Q: What does r2SCAN on r2SCAN+rVV10 geometries give for a vacuum-separated Hf0.5Zr0.5O2 (101) slab containing 5 cation planes and constructed from the tetragonal structure (space group P42/nmc) (bare slab biaxially strained by +3%, Hf and Zr on alternating cation planes, indices based on a 3.6 × 3.6 × 5.2 Å unit cell) (remark: not checked against measurements; it may have no barrier to the lower form; only metastable)?
A: The surface energy (mean of both faces, relative to the equally strained crystal) is 1.38 J/m², the energy relative to the bulk monoclinic (P21/c) phase without strain is 557.4 meV per cation and the vacuum level at the polarization's positive face minus that at its negative face is -0.11 eV.

Q: What does r2SCAN+rVV10 give for the reaction C4H12NOSi* + H* → C4H13NOSi at a full inhibitor layer of bis(dimethylamino)dimethylsilane (bound by SiMe2(NMe2)2 + H* → SiC4H12N* + C2H7N; 0.7 per nm²) on methylated amorphous SiO2 (a model of SiOCH), with 2.8 Si-CH3 and 1.4 OH per nm² (1.45 nm² cell) (remark: this method missed its lab check on layers' densities and losses; from a constrained structure, not a true saddle; one patch of a glass that a learned potential made; the products lie above the transition state; the saddle may be that of another motion; the slab may have a lower form)?
A: The activation barrier is 5.81 eV.

Q: What does r2SCAN+rVV10 give for a top Ga atom (originally bonded to 3 O) carrying 3 OCH3 (the surface has 3 H on its O atoms) on bare (010) surface of β-Ga2O3 (periodic surface cell, 1.37 nm² in area) (remark: the surface is metastable, as it has a lower form)?
A: The Bader charge of the Ga atom is 2.00 e, the total Bader charge of the ligands is -2.02 e, the outward displacement of the Ga atom is 0.57 Å, the length of the Ga atom's shortest bond to the surface is 1.86 Å and the number of the Ga atom's remaining bonds to the surface is 2.

Q: What does r2SCAN+rVV10 give for Ta on Pt's site in free-standing monolayer 1T-PtSe2 (remark: such values missed their lab check)?
A: The transition level above valence band (+1/0) is 0.86 eV, the transition level below conduction band (+1/0) is 0.71 eV, the transition level relative to the vacuum level (+1/0) is -5.09 eV, the transition level above valence band (0/-1) is 1.69 eV, the transition level below conduction band (0/-1) is -0.12 eV and the transition level relative to the vacuum level (0/-1) is -4.26 eV.

Q: What does PBE0-D3(BJ)//ωB97X-D3(BJ) give for the gas-phase dissociative ionization e⁻ + Hf(OtBu)4 → Hf(OtBu)3⁺ + OtBu + 2 e⁻ (remark: not checked against measurements)?
A: The thermochemical threshold energy at 0 K is 10.66 eV.

Task: estimate the DFT-r2SCAN result for interstitial H at the coincidence interface of B20 CoSi(001) with TiN(001) (lowest-energy site, one solute atom per 0.77 nm², 4:9 surface unit cell match, twist angle 0°, TiN strain -2.4% and -2.4%) (remark: an idealized interface, with no sites tried inside the TiN; the host has moments that may be an artifact; the interface was relaxed in a higher electronic state).
Answer: shortest H-Co distance from the solute 1.63 Å, shortest H-Si distance from the solute 2.01 Å, shortest H-Ti distance from the solute 2.05 Å, Bader charge of the H solute -0.35 e and Voronoi volume of the H solute 8.2 Å³

Q: What does HSE06 on r2SCAN geometries give for an O atom (bonded to 1 In, 1 Ga and 2 Zn; 3.81 Å from the defect) at interstitial H (charge +1; as a hydroxyl; nearest metals Ga at 2.5 Å, Zn at 2.5 Å, Zn at 2.7 Å, Ga at 2.8 Å and Ga at 3.0 Å) in amorphous InGaZnO4 (remark: such values missed their lab check; a learned potential made the glass; includes a lasting rearrangement of the glass)?
A: The quadrupole coupling C_Q of ¹⁷O is 2.97 MHz.

Q: What does harmonic transition-state theory on RPBE//rev-vdW-DF2 give for the reaction MoO* → Mo* + O* on Mo(110) precovered with 10.7 O per nm² (slab area 1.12 × 10⁻¹⁴ cm² per cell) (remark: the layer rearranges into a higher form than its reference, and a lower one may exist; an adsorbed state may be short-lived; the layer has a lower arrangement that the search missed; the saddle has no imaginary mode on a rigid slab; may be too fast, as any rise to the separated fragments isn't counted)?
A: The log10 of the forward rate constant in s⁻¹ (200 °C) is 1.6, the log10 of the forward rate constant in s⁻¹ (300 °C) is 3.5 and the log10 of the forward rate constant in s⁻¹ (400 °C) is 4.9.

Q: What does DFT-r2SCAN give for an O atom (neighbours Ga at 1.83 Å (which has 4 O), Ga at 1.91 Å (3 O), Zn at 1.95 Å (4 O); 2.62 Å from the defect) at interstitial H (charge -1; as H on metal; nearest metals Ga at 1.6 Å, Zn at 2.4 Å, Ga at 3.0 Å, Ga at 3.2 Å and Zn at 3.3 Å) in amorphous GaZnO_x (Ga/Zn = 1/1) (remark: not checked against measurements; a learned potential made the glass; usually not the lowest form at this charge; without the cell's charged background, about 0.2 eV higher per unit of positive charge; with the core hole its sign may differ)?
A: The initial-state O 1s binding-energy shift (relative to its element's mean in the defect-free film) is -0.03 eV and the initial-state O 1s binding-energy shift (relative to the same atom without the defect) is -0.48 eV.

Q: What does r2SCAN+rVV10 with PBEsol's Born charges and ε∞ give for SrSnO3 perovskite (single-domain Pnma film, (001) epitaxy, isotropic in-plane strain 0%, pseudocubic b ≥ a, lattice vectors held fixed, 0 K) (remark: not checked against measurements)?
A: The lowest principal static permittivity is 14.7, the middle principal static permittivity is 16.4 and the highest principal static permittivity is 17.1.

Task: estimate the r2SCAN+rVV10 result for a vacuum-separated HfO2 (110) slab containing 6 cation planes and constructed from the tetragonal structure (space group P42/nmc) (Miller indices referred to a 3.6 × 3.6 × 5.2 Å cell, 4 H2O adsorbed per 26 Å² surface cell on each side) (remark: not checked against measurements; some molecules are loosely bound and turn easily; sensitive to the arrangement of H).
Answer: magnitude of the difference between its faces' vacuum levels 0.01 eV

Task: estimate the r2SCAN+rVV10 result for the etch step (*Si)2SiH2 + H(g) → (*Si)SiH3 + *Si• (H• breaking the Si-Si back bond; once the site has reacted with 1 H2) on mono-H-terminated Si(100)-(2×1) (one H bonded to each dimer atom) (periodic surface cell, 1.18 nm² in area) (remark: this method missed its lab check on barriers; no saddle was found; semilocal DFT tends to lower or remove radicals' barriers).
Answer: activation barrier (from the start of the path) 0.00 eV

Q: What does DFT-HSE06 give for an As substitutional on Ca in CaF2 (Fm-3m) (each chemical potential set to the energy per atom of the pure element) (remark: not checked against measurements)?
A: The formation energy with Fermi level at valence band top (charge -2) is 22.91 eV, the formation energy with Fermi level at valence band top (charge -3) is 30.47 eV and the formation energy with Fermi level at valence band top (charge -4) is 38.46 eV.

Q: What does ωB97M-V/SMD//B3LYP-D4 give for the first transition state in the aqueous cleavage of the Si-O bond of Si(OH)3-OCH3 (a cluster model of deposited SiO2) by F⁻ (3 further explicit waters, etchant at 1 mol/L, associative path; at this point: Si-F forms)?
A: The Si-O Wiberg bond order (bond to the leaving group) is 0.60, the intrinsic atomic orbital charge on the central Si is 1.89 e, the intrinsic atomic orbital charge on the leaving O is -0.75 e and the Si-F Wiberg bond order (forming bond) is 0.24.

Task: estimate the one-shot HSE06 on r2SCAN+rVV10 orbitals and geometries result for a substrate-free ZrO2 film 8 cation layers thick, cut parallel to the (011) plane of the monoclinic P21/c crystal (uncapped, biaxial strain: -1.5%) (remark: not checked against measurements).
Answer: surface energy (mean of both faces, relative to the equally strained crystal) 1.50 J/m², energy relative to the bulk monoclinic (P21/c) phase without strain 450.0 meV per cation and energy of the equally strained crystal that it was cut from relative to the bulk monoclinic (P21/c) phase without strain 18.7 meV per cation

Q: What does HSE06 on r2SCAN geometries give for an O atom (bonded to 4 In; 2.51 Å from the defect) at an O vacancy holding two H (charge 0; as two H on metals; the missing O was bonded to 2 In and 2 Ga; nearest metals Ga at 2.1 Å, In at 2.1 Å, Ga at 2.2 Å, In at 2.5 Å and Ga at 3.3 Å) in amorphous InGaO_x (In/Ga = 3/1) (remark: such values missed their lab check; a learned potential made the glass)?
A: The quadrupole coupling C_Q of ¹⁷O is 1.19 MHz.